1. ordered ReS₁.₅Se₀.₅, two-dimensional crystal: AM05 (remark: doubtful) electron work function 4.4 eV
2. alpha-copper indium diselenide, P = 2 GPa: PBE lattice parameter a 5.801 angstrom, lattice parameter c 11.68 angstrom, calculated density 5.684 g/cm³, mean nearest-neighbor separation 2.468 angstrom, d_min(Se–first shell) 2.413 angstrom, maximum first-shell Se–neighbour separation r_max 2.631 angstrom; vs expt.: CuInSe2 (chalcopyrite, I-42d) at ambient pressure: a = 5.781, c = 11.61 Å, density = 5.77 g/cm³
3. ordered PbZr₀.₅Ti₀.₅O₃ in P4/mmm: SevenNet-0 (machine-learned potential) (remark: without LO-TO splitting) maximum zone-center phonon frequency (no LO-TO splitting) 713 cm^-1
4. Ag2NiSn in Pmmn: SevenNet-0 (machine-learned potential) formation energy 0.0 eV atom⁻¹
5. Au in Fm-3m: EAM (force field) Hill-averaged shear modulus GH 27.53 GPa, Young's modulus (Voigt–Reuss–Hill average) 78.30 GPa, second-order elastic constant C11 186.5 GPa, second-order elastic constant C12 157.5 GPa, second-order elastic constant C44 42.21 GPa, polycrystalline Poisson's ratio ν (Hill average) 0.422; vs expt.: shear modulus = 27 GPa (approximate value), Young's modulus = 78 GPa (isotropic), C11 = 192.3 GPa (fcc, 298 K), C12 = 157 GPa (fcc), C44 = 42 GPa (fcc), Poisson's ratio = 0.42 (fcc, as drawn)
6. ScIn2AlO6 in Cm: PBEsol calculated Eg 2.0 eV
7. MgGeTi₂O₆ in R3: rev-vdW-DF2 formation energy -2.8 eV atom⁻¹
8. CsRbCl2 in P-3m1, +3% biaxial strain in the (0001) plane: PBE0 calculated lowest direct bandgap 6.930 eV
9. CaAl₂HfO₆ in Pmma, ordered, space group Pmma, 33% unlike pairs: SevenNet-0 (machine-learned potential) formation energy -3.1 eV atom⁻¹
10. Zr2CN in C2/m, +3.6% biaxial strain in the (001) plane, other dimensions held: PBE mean nearest-neighbor separation 2.341 angstrom, d_min(Zr–first shell) 2.339 angstrom, maximum first-shell Zr–neighbour separation r_max 2.453 angstrom
11. nickel disilicide in Fm3̄m, uniaxial [001] strain of +1.5%: rSCAN D(E) averaged from about 0.2 eV below to about 0.2 eV above EF 0.271 states/eV per atom, Fermi-surface average of vF 7.177 10⁵ m/s
12. HfWO5 in Pc, +4.5% shear strain between [010] and [100]: PBE calculated Eg 0.9 eV
13. WMoS2Se2 in Pm: SevenNet-l3i5+D3(BJ) (machine-learned potential) Hill-averaged shear modulus GH 30.52 GPa, Young's modulus (Voigt–Reuss–Hill average) 78.64 GPa, polycrystalline Poisson's ratio ν (Hill average) 0.288
14. VNbO₄ in Pc, ε_biax = -0.8% in the (001) plane: PBEsol D(E) averaged from about 0.4 eV below to about 0.4 eV above EF 0.408 states/eV per atom, spin polarization near the Fermi level 69.47 %, largest local spin magnetic moment μ_spin 1.616 μB, strain-induced change in total energy 1.809 meV atom⁻¹, average in-plane stress (σxx + σyy)/2 (tensile > 0) -2.942 GPa
15. ordered GeS₀.₇₅Se₁.₂₅ in C2, ε_biax = -2% in the (001) plane: PBE lattice parameter a 11.03 angstrom, lattice constant b 5.822 angstrom, lattice parameter c 11.15 angstrom, calculated density 3.990 g/cm³, mean nearest-neighbor separation 2.312 angstrom, d_min(Ge–first shell) 2.256 angstrom
16. In2BAs3 in P3m1: r2SCAN D(E) averaged from about 0.2 eV below to about 0.2 eV above EF 0.045 states/eV per atom
17. Ni₂Al₅ in I4/mmm, uniaxial [110] strain of +1.2%: LDA (remark: doubtful) strain-induced change in total energy 0.607 meV atom⁻¹
18. A15 Nb₃Au, uniaxial [110] strain of +3%: PET-OMAD-S (machine-learned potential) strain-induced change in total energy 5.856 meV atom⁻¹, uniaxial tensile stress (negative in compression) 3.685 GPa
19. AuZn2Sn2 in Ccc2: PBE average volume per atom 22 Å³ per atom
20. RbKPtI₆ in F4̄3m, +1.5% axial strain along [111] at fixed cross-section: MACE-MPA-0 (machine-learned potential) strain-induced change in total energy 0.462 meV atom⁻¹, uniaxial tensile stress (negative in compression) 0.236 GPa
21. ThGa2 in P6/mmm, +1.5% biaxial strain in the (0001) plane: PBEsol lowest optical phonon frequency at Γ (imaginary shown as negative) 43.99 cm^-1
22. MgCdZnO₃ in Imm2, uniaxial [100] strain of -3%: PBE lowest optical phonon frequency at Γ (imaginary shown as negative) 78.88 cm^-1
23. iron(III) niobate in Cmmm, ε_biax = +2% in the (001) plane: PBEsol (remark: not the ground state) net magnetization 0.8 μ_B/atom
24. CdSnSiGeO₇ in P1, ε_biax = +2% in the (001) plane: PBE maximum first-shell O–neighbour separation r_max 1.788 angstrom, strain along the (001) plane normal -2.216 %